Simulation summary

According to hybrid DFT (HSE06), the (110) facet of ordered Hf0.5Zr0.5O2 [I41/amd] (3.6 Å thick layer) has an electron affinity of 1.7 eV.
According to DFT (r2SCAN), the (11-20) surface of LiInSe2 [R-3m] (11.7 Å film) has an electron affinity of 4.0 eV.
According to HISS, the (100) facet of Br4Cs2I2Sn [I4/mmm] (4.0 Å thick layer) has an electron affinity of 4.3 eV.
At the DFT (LDA) level, the (010) facet of Al3As3Ga2Sb2 [Imm2] (8.3 Å thick layer) shows an electron affinity of 4.1 eV.
According to DFT (PBEsol), the (010) surface of Tl3Cd2I7 [Pbam] (7.4 Å film) has an electron affinity of 3.7 eV.
At the r2SCAN+D3(BJ) level, an ultrathin sheet of Hf2Se6Zr [C2/m] (1-layer) shows an electron affinity of 5.0 eV.
At the rVV10 level, a sheet of Bi5SbSe2Te7 [Cm] (2 layers) (remark: doubtful) shows an electron affinity of 4.9 eV.
At the rVV10+U level, the (10-10) facet of alpha-uranic oxide [P-3m1] (13.0 Å thick layer) shows an electron affinity of 5.8 eV.